First-principles data

[HSE06+D3(BJ)] HfPt3Se5Te3 (P3m1), neutral Pt vacancy (site 3 of 3), 36-atom cell: DOS near EF (about ±0.4 eV) = 0.259 states/eV per atom
[DFT-r2SCAN] Zr2WGe2 (P4/mbm), (100) surface, 13.6 Å film: ⟨dNN⟩ = 2.657 Å, slab thickness between the outermost nuclei = 12.52 Å, shortest interatomic distance = 2.546 Å
[DFT-HSE06] MnTiF6 (Fm-3m, No. 225), neutral He interstitial, 32-atom supercell: calculated largest energy gap near the Fermi level = 3.628 eV, calculated electronic gap between occupied and empty levels = 3.628 eV, total magnetic moment per cell = 20 μB, highest spin moment of any atom = 4.648 μB
[DFT-HSE06] BeP2 (P4_12_12, No. 92), (001) face, 17.0 Å thin film: calculated direct gap Eg,dir = 2.283 eV
[DFT-r2SCAN] Ti (P6/mmm), Rh substituting for Ti (11-fold site), 1 in 36: substitution energy = -1.2 eV
[DFT-r2SCAN] Ag2MoBr6 (R-3, No. 148): calculated energy gap = 0.0 eV
[DFT-r2SCAN] ordered WSSe0.5Te0.5 (P3m1, No. 156), neutral missing S atom (site 2 of 4), 36-atom supercell: calculated electronic gap between occupied and empty levels = 0.000 eV
[DFT-PBEsol] PbSnSSe (P2/m), neutral Se-on-Sn antisite (next to 4 S and 2 Se), 32-atom cell, from the pure elements (remark: doubtful): E_f = 2.3 eV
[BLYP] ordered Sb2S0.5Te2.5, 2D slab (remark: doubtful): E_vac − E_CBM = 3.8 eV
[MVS] Ce4Rh12Si (Im-3m, No. 229), neutral antisite Rh on the Ce sublattice, 34-atom supercell: DOS near EF (about ±0.4 eV) = 1.032 states/eV per atom
[DFT (LDA)] U2N2Te (I4/mmm, No. 139), (101) face, 3.7 Å thin film: specific surface energy = 1.4 J/m2
[DFT-r2SCAN] ordered In0.25Ga0.5Al0.25P (P3m1, No. 156), Tl on the In site, 1/4 substitution: substitution energy = 1.2 eV
[DFT (LDA)] Zr2TiC2 (C2/m, No. 12), (010) face, 7.0 Å thin film: DOS near EF (about ±0.2 eV) = 0.553 states/eV per atom
[MACE-MPA-0 (machine-learned potential)] Sr2GeO4 (P2_1/c, No. 14), Ga on the Ge site, 1/4 substitution: substitution energy = 1.3 eV
[DFT (LDA)] ZrCo2P2 (I4/mmm, No. 139), (100) face, 7.3 Å thin film: DOS near EF (about ±0.2 eV) = 0.795 states/eV per atom, highest spin moment of any atom = 0.001 μB
[rMS-RPBEl] Cr3MnGa2 (P4mm, No. 99), neutral antisite Ga on the Mn sublattice, 24-atom host supercell, chemical potentials taken from the elemental phases (remark: doubtful: it includes the strain energy of another functional's geometry): E_f = 0.5 eV